Calculated properties

- galena (PbS) (space group Fm-3m), Sb on Pb's site: DD-RSH-CAM d$_{min}$(Sb–S), q = +1 2.52 Å, off-center distance of the Sb dopant, charge state +1 0.28 Å